Compound	Case	Functional	Remark	Result
a free-standing (111) film of 6 cation layers cut from polar orthorhombic (Pca21) Hf0.5Zr0.5O2	polar axis c, Hf and Zr in alternate planes, with 1 × (OH⁻ added on the positive face and H⁺ added on the negative face), doped with 2 Y for Hf and 1 O vacancy per 45 Å² cell, dopants in the outermost cation layer at the polarization's positive face	LDA on r2SCAN+rVV10 geometries	not checked against measurements; includes a lasting rearrangement of the host; sensitive to the arrangement of H	change on doping in the vacuum-level step (polarization's positive face minus polarization's negative face) -0.91 eV
Pca2_1 ZrO2 (111) slab in vacuum (6 cation layers)	polarization along c, 1 OH⁻ added on the face P points toward and 1 H⁺ on the face it points away from, 2 La replacing Zr with 1 O vacancy per 46 Å² cell, dopants in the middle of the film	r2SCAN on r2SCAN+rVV10 geometries	not checked against measurements; the doped film is only metastable; sensitive to the arrangement of H; its sign can depend on which middle layer the dopants took	change on doping in the vacuum-level step (polarization's positive face minus polarization's negative face) 0.30 eV
a free-standing (111) film of 6 cation layers cut from polar orthorhombic (Pca21) ZrO2	polar axis c, with 1 × (OH⁻ added on the positive face and H⁺ added on the negative face), doped with 1 Ge for Zr per 46 Å² cell, dopants in the outermost cation layer at the polarization's negative face	PBEsol on r2SCAN+rVV10 geometries	not checked against measurements; includes a lasting rearrangement of the host; sensitive to the arrangement of H	change on doping in the vacuum-level step (polarization's positive face minus polarization's negative face) -0.19 eV
a free-standing (001) film of 6 cation layers cut from polar orthorhombic (Pca21) ZrO2	polar axis c, 1×2 cell, with 2 × (OH⁻ added on the positive face and H⁺ added on the negative face), doped with 1 Nb for Zr and 1 N for O per 53 Å² cell, dopants in the middle layers	r2SCAN on r2SCAN+rVV10 geometries	not checked against measurements; sensitive to the arrangement of H; its sign can depend on which middle layer the dopants took	change on doping in the vacuum-level step (polarization's positive face minus polarization's negative face) -0.02 eV
isolated GaN(0001) slab of 7 cation planes built from the P6_3mc wurtzite phase	p(2×2), +P face capped with 3 OH⁻ and −P face with 3 H⁺, 1 Sc on Ga sites per 35 Å², dopants in the central layers	PBEsol on r2SCAN+rVV10 geometries	not checked against measurements; sensitive to the arrangement of H; its sign can depend on which middle layer the dopants took	change on doping in the vacuum-level step (polarization's positive face minus polarization's negative face) -0.02 eV
M-phase (P21/c) HfO2 (-111) film with 6 layers of metal ions and vacuum on both sides	with 2 H2O taken up on each face, doped with 2 N for O and 1 O vacancy per 44 Å² cell, dopants in the second cation layer	r2SCAN on r2SCAN+rVV10 geometries	not checked against measurements; sensitive to the arrangement of H	change on doping in the vacuum-level step (face near the dopants minus far face) 0.32 eV
isolated ZnO(0001) slab of 7 cation planes built from the P6_3mc wurtzite phase	2×2 cell of 36 Å², terminated by 2 OH⁻ (positive face) and 2 H⁺ (negative face), with 1 Zn replaced by Be in the surface cation layer at the positive face	LDA on r2SCAN+rVV10 geometries	not checked against measurements; sensitive to the arrangement of H	change on doping in the vacuum-level step (polarization's positive face minus polarization's negative face) 0.89 eV
M-phase (P21/c) ZrO2 (-111) film with 6 layers of metal ions and vacuum on both sides	with 2 H2O taken up on each face, doped with 1 Al for Zr and 1 interstitial H per 44 Å² cell, dopants in the outermost cation layer	PBEsol on r2SCAN+rVV10 geometries	not checked against measurements; sensitive to the arrangement of H	change on doping in the vacuum-level step (face near the dopants minus far face) -0.43 eV
a free-standing (0001) film of 7 cation layers cut from wurtzite (P63mc) AlN	2×2 cell, with 3 × (OH⁻ added on the positive face and H⁺ added on the negative face), doped with 1 Sc for Al per 33 Å² cell, dopants in the middle layers	LDA on r2SCAN+rVV10 geometries	not checked against measurements; sensitive to the arrangement of H; its sign can depend on which middle layer the dopants took	change on doping in the vacuum-level step (polarization's positive face minus polarization's negative face) -0.07 eV
isolated GaN(0001) slab of 7 cation planes built from the P6_3mc wurtzite phase	2×2 cell (35 Å²), OH⁻ on the +P face and H⁺ on the −P face, 3 each, 1 Y-for-Ga substitution(s) in the outermost cation layer at the −P surface	r2SCAN on r2SCAN+rVV10 geometries	not checked against measurements; sensitive to the arrangement of H	change on doping in the vacuum-level step (polarization's positive face minus polarization's negative face) -0.33 eV
a free-standing (001) film of 6 cation layers cut from polar orthorhombic (Pca21) Hf0.5Zr0.5O2	polar axis c, Hf and Zr in alternate planes, 1×2 cell, with 2 × (OH⁻ added on the positive face and H⁺ added on the negative face), doped with 1 La for Hf and 1 F for O per 53 Å² cell, dopants in the outermost cation layer at the polarization's positive face	LDA on r2SCAN+rVV10 geometries	not checked against measurements; sensitive to the arrangement of H	change on doping in the vacuum-level step (polarization's positive face minus polarization's negative face) 0.10 eV
t-HfO2 (101) slab in vacuum (P42/nmc, 6 cation layers)	indexed on a 3.6 × 3.6 × 5.2 Å cell, with 2 H2O taken up on each face, doped with 1 Al for Hf and 1 interstitial H per 45 Å² cell, dopants in the outermost cation layer at the face with the lower vacuum level before doping	PBEsol on r2SCAN+rVV10 geometries	not checked against measurements; the doped film is only metastable; sensitive to the arrangement of H	change on doping in the vacuum-level step (face with the higher vacuum level before doping minus face with the lower vacuum level before doping) 0.28 eV
Pca2_1 Hf0.5Zr0.5O2 (001) slab in vacuum (6 cation layers)	polarization along c, alternating Hf and Zr planes, 1×2 surface cell, 2 × (OH⁻ on +P, H⁺ on −P), 2 Sc on Hf sites and 1 O vacancy per 53 Å² cell, dopants in the surface cation layer on the +P side	LDA on r2SCAN+rVV10 geometries	not checked against measurements; includes a lasting rearrangement of the host; sensitive to the arrangement of H	change on doping in the vacuum-level step (polarization's positive face minus polarization's negative face) 0.28 eV
Pca2_1 Hf0.5Zr0.5O2 (111) slab in vacuum (6 cation layers)	polar axis c, Hf and Zr in alternate planes, with 1 × (OH⁻ added on the positive face and H⁺ added on the negative face), doped with 1 Sr for Hf and 1 O vacancy per 45 Å² cell, dopants in the outermost cation layer at the polarization's positive face	r2SCAN on r2SCAN+rVV10 geometries	not checked against measurements; includes a lasting rearrangement of the host; sensitive to the arrangement of H	change on doping in the vacuum-level step (polarization's positive face minus polarization's negative face) -0.95 eV
Pca2_1 ZrO2 (001) slab in vacuum (6 cation layers)	polar axis c, 1×2 cell, with 2 × (OH⁻ added on the positive face and H⁺ added on the negative face), doped with 1 Y for Zr and 1 interstitial H per 53 Å² cell, dopants in the middle layers	LDA on r2SCAN+rVV10 geometries	not checked against measurements; sensitive to the arrangement of H; its sign can depend on which middle layer the dopants took	change on doping in the vacuum-level step (polarization's positive face minus polarization's negative face) -0.06 eV
isolated AlN(0001) slab of 7 cation planes built from the P6_3mc wurtzite phase	p(2×2), +P face capped with 3 OH⁻ and −P face with 3 H⁺, 1 Y on Al sites per 33 Å², dopants in the central layers	r2SCAN on r2SCAN+rVV10 geometries	not checked against measurements; sensitive to the arrangement of H; its sign can depend on which middle layer the dopants took	change on doping in the vacuum-level step (polarization's positive face minus polarization's negative face) -0.20 eV